Calculated properties

rev-vdW-DF2 gives Si substituted for one N atom 4.3 Å below the TiN(100) surface (remark: run without spin, though it may be magnetic) a height of the silicon atom over the uppermost atoms of the pristine surface of -4.22 Å, a Si offset from the lattice site of 0.08 Å, a distance from the silicon atom to its nearest titanium neighbor of 2.27 Å, an AIM atomic charge q_Si of -0.94 e and a maximum relaxation distance of any host atom of 0.26 Å.